First-principles data

When Ba11Ga9C60 (space group Amm2) is calculated with r2SCAN+rVV10, the magnetic moment per atom is 0.00 μB per atom.
We ran r2SCAN on BaSc4Zr2GeC4 (space group P2_1/m, no. 11) (remark: the magnetic order is undecided) and found that its magnetic moment per atom is 0.09 μB per atom.
We ran r2SCAN on Rb2Os2O9 (space group P-1) and found that its magnetic moment per atom is 0.00 μB per atom.
When Sr24HfOsW6N32 (space group P1, no. 1) is calculated with r2SCANh, the magnetic moment per atom is 0.00 μB per atom.